DFT results

We ran r²SCAN+rVV10 on CuZn(OH)2F2 in Fdd2 and found that its calculated density is 4.77 g cm⁻³, its energy relative to the most stable decomposition products is 16 meV per atom and its cohesive energy (E_coh) is 3.82 eV/atom.

When BaTi6S8 in R-3 is calculated with GGA-PBE, the calculated density is 3.66 g cm⁻³, the energy relative to the most stable decomposition products is 124 meV per atom, the cohesive energy (E_coh) is 5.32 eV/atom and the DOS at the Fermi level is 0.78 per eV per atom.

We ran r²SCAN on Pt2CdZn in P4/mmm, tetragonal and found that its calculated density is 15.06 g cm⁻³, its cohesive energy (E_coh) is 3.94 eV/atom and its DOS at the Fermi level is 0.24 per eV per atom.

We ran r²SCAN on Fe4Ni3H3 in R3, rhombohedral and found that its calculated density is 7.85 g cm⁻³, its energy relative to the most stable decomposition products is 93 meV per atom, its cohesive energy (E_coh) is 3.94 eV/atom and its DOS at the Fermi level is 0.73 per eV per atom.